* ordered Sc$_{0.5}$Ga$_{0.5}$N (P4/mmm), -2.4% uniaxial strain along [100], other dimensions held: r2SCAN meta-GGA ⟨d$_{NN}$⟩ 2.167 angstrom, shortest Ga–X distance (X in the first shell) 2.167 angstrom, maximum first-shell bond length around gallium 2.203 angstrom
* V$_2$TaNbO$_8$ (C2/m): GGA-PBEsol density of states within about 0.4 eV of the Fermi energy 0.527 states/eV per atom, spin polarization near E$_F$ 77.94 %, largest atomic spin magnetic moment 1.462 μ_B
* cubic perovskite BiAlO$_3$, at 2.5 GPa: PBE0@PBE calculated energy gap 3.59 eV
* Li$_2$RhInO$_4$ (P$\bar{3}$m1): AM05 electron effective mass m* 0.63 m0
* HfZr$_2$SnO$_8$ (Amm2), -1% biaxial strain in the (010) plane: GGA-PBE maximum first-shell bond length around tin 2.084 angstrom, perpendicular strain ε$_⊥$ along the (010) normal 0.920 %
* ordered Sn$_{0.2}$Si$_{0.8}$C (R3m): GFN1-xTB (tight binding) hole effective mass m$_h$* harmonically averaged over directions 1.161 m0, G$_{VRH}$ 121.5 GPa, polycrystalline Young's modulus (Hill) 303.0 GPa, second-order elastic constant C$_{11}$ 396.0 GPa, second-order elastic constant C$_{12}$ 126.9 GPa
* Al$_5$InP$_4$As$_2$ (Cm): DFT-LDA enthalpy of formation -0.51 eV/atom
* Hf$_4$CN$_3$ (C2/m), C2/m order with 38% unlike pairs: GGA-PBEsol average volume per atom 11.6 Å3/atom